Calculated properties

We ran optB88-vdW on V2Mo2Ge3Si5 (space group Amm2) and found that its formation energy from the elements is -0.11 eV atom⁻¹. When Sn3CdMgSe5 (space group Cm) is calculated with PET-MAD-S 1.6 (machine-learned potential), the formation energy from the elements is -0.65 eV atom⁻¹.